Bi2IrAlO6 (P4/mmm) by PBEsol+U -> average volume per atom 11.5 Å3/atom
tetragonal NbYO$_4$ (P-4m2, No. 115) by SCAN (remark: doubtful) -> harmonic average of the effective mass of holes over crystal directions 1.402 m_e
trigonal Al$_3$CuCo (P3m1, No. 156), +2% (11-20) biaxial strain by CHGNet 0.3.0 (machine-learned potential) -> strain energy per atom 3.953 meV atom⁻¹, mean in-plane normal stress in the tension-positive convention 2.204 GPa
orthorhombic PtPd$_2$Fe (Fmmm, No. 69), magnetic moments reversed on every other (010) plane by BLYP -> near-Fermi-level density of states (DOS, window half-width ≈ 0.4 eV) 1.039 states/eV per atom, largest single-site spin moment (m$_{max}$) 3.201 μ_B